Computed values

- NdNiAl in Pnma, (101) surface: the study of adsorption in BEEF-vdW (on RPBE's structures) BEEF-vdW ensemble uncertainty in the N adsorption energy 0.35 eV